First-principles data

| Compound | Case | Method | Remark | Base-10 logarithm of the equilibrium fractional coverage of the intact adsorbate at 250 °C, without reactions |
|---|---|---|---|---|
| amorphous SiO2 with 4.1×10¹⁴ OH/cm² | methoxo(methyl)bis(methylcyclopentadienyl)hafnium adsorbed on a full inhibitor layer of bis(dimethylamino)dimethylsilane (bound by SiMe2(NMe2)2 + H* → SiC4H12N* + C2H7N; 2.1 per nm²), in-plane cell area 1.45 nm², pressure of the gas 10 Pa | transition-state theory on r2SCAN+rVV10 | not checked against measurements; one patch of a glass that a learned potential made; the slab has a lower form; with estimated vibrations | -7.0 |